At the PBEsol level, a film, in (11-20) orientation, of RbNaTlBi (about 11 Å thick (on the ordered crystal's own axes), with In for the outermost Na) shows an ionization energy of 3.49 eV.

According to SCAN, CuAgHgSiS4 (No. 82) (remark: doubtful: it includes the strain energy of another functional's geometry) has an energy of mixing from Ag2HgSiS4 and Cu2HgSiS4 in the I-42m structure of 1.671 meV/atom.

According to HSE06, the V_C⁰ defect in Ti3CN2 (No. 129) (48-atom cell) has a density of states within about 0.4 eV of the Fermi level of 0.281 states/eV per atom.

According to r²SCAN, a (10-11)-oriented surface of Co2NiCu2 (No. 166) (4.3 Å film) has a magnetic moment of 0.92 μB per atom.

According to HSE06, a (110)-oriented surface of LaOH (No. 216) (6.0 Å film) has a calculated band gap of 3.97 eV.

At the r²SCAN-L level, a (001)-oriented surface of KGaH2 (No. 63) (4.5 Å film) shows an ionization energy of 3.22 eV.

In experiments on bulk CeSi (FeB type, Pnma), the band gap is 0 eV (a metal, no gap). At the PBEsol level, a (010)-oriented surface of CeSi (No. 62) (5.8 Å film) shows a calculated band gap of 0.00 eV.

At the MACE-MPA-0+D3(BJ) (machine-learned potential) level, a 2D slab of HfSnSe4 (No. 11) (2 layers) shows a cleavage energy of 0.39 J/m².

According to PBEsol, BeCd3Te3Se (R3m) has a formation energy of -0.39 eV per atom.

At the PET-OMat-S (machine-learned potential) level, a neutral Au vacancy (next to 3 Ge) in Ba4Au5Ge3 (Cm) (36-atom cell, from the pure elements) shows a formation energy of 1.43 eV.

According to HSE06, MoCoP (Pnma) has a density of states within about 0.4 eV of the Fermi level of 0.334 states/eV per atom.

According to r²SCAN, LiMnBO3 (No. 174) (remark: not the ground state) has a calculated widest gap near the Fermi level of 2.336 eV and a calculated gap between filled and empty levels of 2.336 eV.

According to PET-MAD-S 1.6 (machine-learned potential), a (001)-oriented surface of Ti6CN2 (No. 136) (4.6 Å film) has a surface energy of 2.93 J/m².

At the r²SCAN+SOC level, the (100) surface of IrPdGe2 (Pmn21) (5.4 Å film) shows a density of states within about 0.2 eV of the Fermi level of 0.404 states/eV per atom.

According to SCAN+rVV10, Ag3Ga2AlSe6 (I-4) (remark: doubtful: it includes the strain energy of another functional's geometry) has a formation energy of -0.53 eV per atom.

According to BEEF-vdW, a (100) film of Y2Mo2Ge2C (about 9 Å thick (on the ordered crystal's own axes), with W for the outermost Mo) has a density of states within about 0.2 eV of the Fermi level of 0.550 states/eV per atom.

According to PET-OMat-S (machine-learned potential), a (001)-oriented surface of AgAsS (No. 62) (5.9 Å film) has a surface energy of 0.66 J/m².

According to PBEsol, the Ru_Ti defect in Rb2TiF5 (No. 123) (1 in 4) has a density of states within about 0.4 eV of the Fermi level of 0.312 states/eV per atom, a spin polarisation near the Fermi level of 77.82 %, a net spin moment of the cell of 2 μB and a largest spin moment on one atom of 0.619 μB.

At the vdW-DF2 level, Ti2ZnAl (P4/mmm) shows a density of states within about 0.4 eV of the Fermi level of 0.949 states/eV per atom.

According to TM, MgAg2Sn (No. 123) has a density of states within about 0.4 eV of the Fermi level of 0.297 states/eV per atom.

At the HSE06 level, a (100)-oriented surface of BaPd2InAl (No. 129) (9.1 Å film) shows a work function of 3.22 eV.

At the HSEsol+SOC level, Pt2GeSi2 (No. 11) shows a calculated band gap of 0.00 eV.

At the r²SCAN level, a (010)-oriented surface of BaNiF4 (No. 36) (7.2 Å film) shows an electron affinity of 4.11 eV.

At the HSE06 level, Au substituting for Cu in SrCuGe (P4/nmm) (1 in 8) shows a density of states within about 0.4 eV of the Fermi level of 0.405 states/eV per atom.